HSE06 (partly with r2SCAN force constants) + T-matrix and Boltzmann transport run on carbon (Fd-3m, No. 227), interstitial aluminum atom, q = +2, 1 unpaired spin, defect density 1e20 cm⁻³, without phonon-carrier scattering (remark: the same calculation in r2SCAN missed its lab check on dopants that give free carriers; leaves out scattering by the defect's spin or reorientation; from a small supercell, whose images affect the defect strongly) finished: lattice thermal conductivity at 300 K (with only the defect's force-constant change, as if it had no mass) = 808 W/(m K)
HSE06 (partly with r2SCAN force constants) + T-matrix and Boltzmann transport run on α-Al2O3 (R-3c), As on O's site, charge -1, no free-carrier scattering, 1e20 defects/cm³, averaged over directions (remark: the same calculation in r2SCAN missed its lab check on dopants that give free carriers; the defect's scattering is probably a little low) finished: lattice thermal conductivity at 300 K (free paths limited by boundaries to 20 nm) = 9.47 W/(m K), lattice thermal conductivity at 300 K (free paths limited by boundaries to 100 nm) = 13.9 W/(m K), lattice thermal conductivity at 300 K (free paths limited by boundaries to 1000 nm) = 19.7 W/(m K)
PBEsol (partly with r2SCAN force constants) + T-matrix and Boltzmann transport run on 4H-silicon carbide, substitutional fluorine impurity at the carbon site, 4H, C(h) site, q = +1, F off-site after relaxation, no phonon-carrier scattering, n_def = 1e20 cm⁻³ (remark: the same calculation in r2SCAN missed its lab check on dopants that give free carriers; the defect's scattering is probably a little low; from a small supercell, whose images affect the defect strongly; rough, as an atom is too loosely held to be harmonic) finished: lattice thermal conductivity at 300 K (perpendicular to c) = 142 W/(m K), lattice thermal conductivity at 300 K (along c) = 124 W/(m K)
HSE06 (partly with r2SCAN force constants) + T-matrix and Boltzmann transport run on zinc-blende gallium antimonide (F-43m, No. 216), substitutional tellurium impurity at the antimony site, q = +1, without phonon-carrier scattering (remark: the same calculation in r2SCAN missed its lab check on dopants that give free carriers; the defect's scattering is probably a little low) finished: lattice thermal conductivity at 300 K (1e17 defects/cm³) = 40.8 W/(m K), lattice thermal conductivity at 300 K (1e18 defects/cm³) = 40.7 W/(m K), lattice thermal conductivity at 300 K (1e19 defects/cm³) = 40.3 W/(m K), lattice thermal conductivity at 300 K (1e20 defects/cm³) = 36.3 W/(m K), lattice thermal conductivity at 300 K (1e21 defects/cm³) = 21.6 W/(m K)
r2SCAN + T-matrix and Boltzmann transport run on BN (F-43m), Mg on B's site, charge -1, no free-carrier scattering, 1e20 defects/cm³ (remark: this method missed its lab check on dopants that give free carriers; the defect's scattering is probably a little low) finished: lattice thermal conductivity at 300 K (with only the defect's force-constant change) = 423 W/(m K)
HSE06 (partly with r2SCAN force constants) + T-matrix and Boltzmann transport run on α-gallium nitride, substitutional aluminum impurity at the gallium site, charge state 0, defect concentration 1×10²⁰ cm⁻³, orientational average (remark: the same calculation in r2SCAN missed its lab check) finished: lattice thermal conductivity at 300 K (free paths limited by boundaries to 20 nm) = 18.7 W/(m K), lattice thermal conductivity at 300 K (free paths limited by boundaries to 100 nm) = 45.8 W/(m K), lattice thermal conductivity at 300 K (free paths limited by boundaries to 1000 nm) = 99.2 W/(m K)
PBEsol (partly with r2SCAN force constants) + T-matrix and Boltzmann transport run on c-indium oxide, substitutional molybdenum impurity at the indium site, indium site of C2 point symmetry, charge q = +3, scattering from mobile carriers omitted (remark: the same calculation in r2SCAN missed its lab check on dopants that give free carriers; the defect's scattering is probably a little low) finished: lattice thermal conductivity at 300 K (1e17 defects/cm³) = 12.8 W/(m K), lattice thermal conductivity at 300 K (1e18 defects/cm³) = 12.8 W/(m K), lattice thermal conductivity at 300 K (1e19 defects/cm³) = 12.4 W/(m K), lattice thermal conductivity at 300 K (1e20 defects/cm³) = 10.3 W/(m K), lattice thermal conductivity at 300 K (1e21 defects/cm³) = 5.90 W/(m K)
PBEsol (partly with r2SCAN force constants) + T-matrix and Boltzmann transport run on beta-silicon nitride (P63/m, No. 176), substitutional germanium impurity at the silicon site, charge state 0, defect concentration 1×10²⁰ cm⁻³, orientational average (remark: the same calculation in r2SCAN missed its lab check; this method makes the pure crystal's conductivity far too high) finished: lattice thermal conductivity at 300 K (free paths limited by boundaries to 20 nm) = 17.9 W/(m K), lattice thermal conductivity at 300 K (free paths limited by boundaries to 100 nm) = 34.9 W/(m K), lattice thermal conductivity at 300 K (free paths limited by boundaries to 1000 nm) = 60.8 W/(m K)
PBEsol (partly with r2SCAN force constants) + T-matrix and Boltzmann transport run on wurtzite ZnO (P63mc), Sb on Zn's site, charge +3, no free-carrier scattering, 1e20 defects/cm³, averaged over directions (remark: the same calculation in r2SCAN missed its lab check on dopants that give free carriers; the defect's scattering is probably a little low; the change in the bonds probably reaches beyond the atoms calculated) finished: lattice thermal conductivity at 300 K (free paths limited by boundaries to 20 nm) = 7.39 W/(m K), lattice thermal conductivity at 300 K (free paths limited by boundaries to 100 nm) = 12.0 W/(m K), lattice thermal conductivity at 300 K (free paths limited by boundaries to 1000 nm) = 17.2 W/(m K)
HSE06 (partly with r2SCAN force constants) + T-matrix and Boltzmann transport run on zinc-blende GaAs (F-43m), B on As's site, charge -2, no free-carrier scattering, 1e20 defects/cm³ (remark: the same calculation in r2SCAN missed its lab check on dopants that give free carriers; the defect's scattering is probably a little low) finished: lattice thermal conductivity at 300 K (with only the defect's force-constant change) = 37.3 W/(m K)
HSE06 (partly with r2SCAN force constants) + T-matrix and Boltzmann transport run on cubic BAs (F-43m), interstitial Li, charge +1, no free-carrier scattering, 1e20 defects/cm³ (remark: the same calculation in r2SCAN missed its lab check on dopants that give free carriers) finished: lattice thermal conductivity at 300 K (free paths limited by boundaries to 20 nm) = 22.1 W/(m K), lattice thermal conductivity at 300 K (free paths limited by boundaries to 100 nm) = 74.5 W/(m K), lattice thermal conductivity at 300 K (free paths limited by boundaries to 1000 nm) = 208 W/(m K)
HSE06 (partly with r2SCAN force constants) + T-matrix and Boltzmann transport run on magnesium oxide (Fm-3m, No. 225), substitutional indium impurity at the magnesium site, 1E20 defects/cc, defect charge +1, free-carrier scattering off (remark: the same calculation in r2SCAN missed its lab check on dopants that give free carriers; the defect's scattering is probably a little low) finished: lattice thermal conductivity at 300 K (free paths limited by boundaries to 20 nm) = 16.8 W/(m K), lattice thermal conductivity at 300 K (free paths limited by boundaries to 100 nm) = 25.5 W/(m K), lattice thermal conductivity at 300 K (free paths limited by boundaries to 1000 nm) = 33.2 W/(m K)
PBEsol (partly with r2SCAN force constants) + T-matrix and Boltzmann transport run on wurtzite BeO (P63mc), interstitial H, charge -1, no free-carrier scattering, 1e20 defects/cm³ (remark: the same calculation in r2SCAN missed its lab check on dopants that give free carriers; the defect's scattering is probably a little low) finished: lattice thermal conductivity at 300 K (perpendicular to c) = 206 W/(m K), lattice thermal conductivity at 300 K (along c) = 216 W/(m K)
HSE06 (partly with r2SCAN force constants) + T-matrix and Boltzmann transport run on diamond cubic silicon, substitutional iron, defect charge -1, spin moment 1 μB, phonon-electron scattering not included (remark: the same calculation in r2SCAN missed its lab check on dopants that give free carriers; leaves out scattering by the defect's spin or reorientation; rough, as its electronic state depends on the k-points) finished: lattice thermal conductivity at 300 K (1e17 defects/cm³) = 170 W/(m K), lattice thermal conductivity at 300 K (1e18 defects/cm³) = 152 W/(m K), lattice thermal conductivity at 300 K (1e19 defects/cm³) = 107 W/(m K), lattice thermal conductivity at 300 K (1e20 defects/cm³) = 45.9 W/(m K)
HSE06 (partly with r2SCAN force constants) + T-matrix and Boltzmann transport run on indium gallium zinc oxide (R3m, No. 160), oxygen monovacancy (V_O), ordered structure, O site coordinated by 1 Zn and 3 In, +2 charge state, electron-phonon scattering neglected, directionally averaged (remark: the same calculation in r2SCAN missed its lab check on dopants that give free carriers; the defect's scattering is probably a little low; the real, disordered material conducts heat much less well; a lower structure may have been missed; this charge state may not be the stable one) finished: lattice thermal conductivity at 300 K (1e17 defects/cm³) = 25.4 W/(m K), lattice thermal conductivity at 300 K (1e18 defects/cm³) = 25.3 W/(m K), lattice thermal conductivity at 300 K (1e19 defects/cm³) = 24.7 W/(m K), lattice thermal conductivity at 300 K (1e20 defects/cm³) = 20.7 W/(m K), lattice thermal conductivity at 300 K (1e21 defects/cm³) = 11.8 W/(m K)
PBEsol (partly with r2SCAN force constants) + T-matrix and Boltzmann transport run on beta-Ga2O3 (C2/m), Sc on Ga's site, octahedral Ga site, neutral, 1e20 defects/cm³, axes b < c < a (remark: the same calculation in r2SCAN missed its lab check) finished: lattice thermal conductivity at 300 K (along a) = 12.4 W/(m K), lattice thermal conductivity at 300 K (along b) = 20.7 W/(m K), lattice thermal conductivity at 300 K (perpendicular to a and b) = 16.3 W/(m K)